Simulation summary

MS-PBEl gives orthorhombic CoNiAgIr (Pmm2, orthorhombic) ([010] axis strained uniaxially by +1%) a net spin moment of 0.8 μB per atom. PBEsol+D3(BJ) predicts that tetragonal AgAuInBS₄ (I4̄, tetragonal) (remark: doubtful: it includes the strain energy of another functional's geometry) has a ΔHf of -0.3 eV/atom. r²SCAN predicts that cubic Mg₂Sc₆O (Fm3̄m, cubic) has a unit-cell parameter a of 9.097 Å, a mass per unit volume of 2.950 g cm⁻³ and an average nearest-neighbor distance ⟨dNN⟩ of 2.448 Å. rev-vdW-DF2 gives rhombohedral tungsten disulphide ([112̄0] axis strained uniaxially by +1.2%) a ΔE vs. the undeformed cell of 1.630 meV/atom and a uniaxial stress σ (positive in tension) of 2.597 GPa. r²SCAN gives MgAg2GeSe4 (I-42m) a ΔHf of -0.5 eV/atom. SevenNet-0 (machine-learned potential) predicts that Sc2HgIn (Fm-3m) (remark: without LO-TO splitting) has a highest-frequency Γ mode without LO–TO splitting of 142 cm⁻¹. r²SCAN predicts that orthorhombic Fe₃GaGe₂ (Cmmm, orthorhombic) has a calculated bandgap energy of 0.0 eV. DFT-LDA predicts that cubic Ca₆SiGeO₂ (Fm3̄m, cubic) has a G_Hill of 57.88 GPa, a Hill Young's modulus EH of 136.7 GPa, a highest zone-center phonon frequency of the computed cell of 410.1 cm⁻¹, a polycrystalline Poisson's ratio ν (Hill average) of 0.181, a longitudinal wave speed cL in a polycrystal of 6.835 km/s and a transverse wave speed cT in a polycrystalline solid of 4.265 km/s. MACE-MPA-0 (machine-learned potential) predicts that cubic V₂MoFe (F4̄3m, cubic) has a wavenumber of the lowest-lying optical phonon at the Brillouin zone centre (negative if imaginary) of 206.4 cm⁻¹. GGA-PBEsol predicts that Ca2SnGeS4 (P2/m) (remark: doubtful) has a direction-averaged optical dielectric constant of 8.924 and a mean long-wavelength refractive index of 2.987. DFT-LDA predicts that tetragonal BeCdGe₂P₄ (I4̄, tetragonal) has a calculated bandgap energy of 0.9 eV. WC gives cubic distrontium germanide (Sr₂Ge) (Fm3̄m, cubic) (remark: doubtful: the gap is so narrow that the bands may be inverted) a harmonic mean of the directional hole effective masses of 0.486 m₀. HSE gives cubic lead titanium oxide a ΔHf of -2.3 eV/atom. When PbTiO3 (distorted CaTiO3 type, P4mm) is measured, the formation enthalpy is -286.5 kcal/mol (298 K). r²SCAN predicts that monoclinic Sr₅CaAg₄Hg₂ (C2/m, monoclinic) has a wavenumber of the lowest-lying optical phonon at the Brillouin zone centre (negative if imaginary) of 30.18 cm⁻¹. r²SCAN predicts that monoclinic BeMg₃SeS₃ (Cm, monoclinic) has a direction-averaged optical dielectric constant of 4.187 and a mean long-wavelength refractive index of 2.046. DFT-LDA gives CsNaPdH2 (I4mm) a volume of 20 Å³ per atom. GGA-PBEsol predicts that rhombohedral Al₅N₂P₃ (R3m, rhombohedral) ([112̄0] axis strained uniaxially by -1.6%) has a volume of 16 Å³ per atom. SOGGA gives tetragonal ReAlPb (I4mm, tetragonal) a G_Hill of 101.8 GPa, a Hill Young's modulus EH of 249.1 GPa, a C11 of 280.8 GPa, a C12 of 113.0 GPa, a C13 of 94.40 GPa and a C33 of 204.5 GPa. PET-MAD-S 1.6 (machine-learned potential) gives Rb2NaRhI6 (P-3m1) a G_Hill of 4.05 GPa, a Hill Young's modulus EH of 10.59 GPa, a C11 of 22.23 GPa, a C12 of 6.72 GPa, a C13 of 2.21 GPa and a C33 of 17.04 GPa. r²SCAN predicts that TaPt2 (Cmcm) (+1.5% shear strain between [001] and [100]) has a wavenumber of the lowest-lying optical phonon at the Brillouin zone centre (negative if imaginary) of 50.20 cm⁻¹. GGA-PBEsol predicts that orthorhombic ordered Sc₀.₇₅Al₀.₂₅N (Cmmm, orthorhombic) has a ΔHf of -1.8 eV/atom. GGA-PBEsol gives monoclinic Pb₄P₂IBr (P2/m, monoclinic) a G_Hill of 21.82 GPa, a Hill Young's modulus EH of 56.15 GPa, a polycrystalline Poisson's ratio ν (Hill average) of 0.286, a longitudinal wave speed cL in a polycrystal of 3.068 km/s, a transverse wave speed cT in a polycrystalline solid of 1.678 km/s and a θD from elastic constants of 180.5 K. r²SCAN predicts that hexagonal ordered Mg₀.₅Zn₁.₅Pt (P6/mmm, hexagonal) has a volume of 16 Å³ per atom. r²SCAN predicts that tetragonal NbIrCo₂ (P4/mmm, tetragonal) (+1.6% (110) biaxial strain, out-of-plane dimension fixed) has a N(E) within ~0.2 eV of EF of 0.655 states/eV per atom, a Fermi velocity averaged over the Fermi surface of 3.509 10⁵ m/s, a ħω_p (directional average) of 4.535 eV, a ρ × λ (directional average) of 11.17 10⁻¹⁶ Ω m², a ΔE vs. the undeformed cell of 13.11 meV/atom and an average in-plane normal stress (+ tensile, − compressive) of 9.818 GPa. LDA+SOC predicts that cubic TaFeIrAl (F4̄3m, cubic) has a calculated bandgap energy of 0.0 eV. DFT-LDA predicts that orthorhombic CSi₂Ge₃ (Imm2, orthorhombic) (remark: doubtful: it includes the strain energy of another functional's geometry) has a ΔHf of 0.3 eV/atom. rVV10 gives orthorhombic HfIrCu (Cmcm, orthorhombic) a N(E) within ~0.2 eV of EF of 0.555 states/eV per atom. GGA-PBEsol predicts that CsKTl2Pb2 (P4mm) has a volume of 38 Å³ per atom. GGA-PBEsol gives orthorhombic Cs₃InP₂ (Ibam, orthorhombic) a θD from elastic constants of 144.6 K. evGW@r2SCAN gives trigonal KLaSe₂ (P3̄m1, trigonal) a calculated bandgap energy of 4.1 eV. SevenNet-0 (machine-learned potential) predicts that trigonal ordered PbSi₀.₂₅Ge₀.₇₅ (P3m1, trigonal) (under biaxial strain of -0.75% in the (101̄0) plane) has a volume of 34 Å³ per atom. DD-r2SCANH predicts that orthorhombic ordered In₀.₅Al₀.₅N (Pmn2₁, orthorhombic) ([010] axis strained uniaxially by +1.6%) has a calculated bandgap energy of 2.4 eV. When In0.5Al0.5N (alloy, wurtzite, P63mc) is measured, the optical gap is 2.56 eV (film, sputtered on sapphire, degenerate n-type 10^20-10^21 cm-3, Burstein-Moss shifted).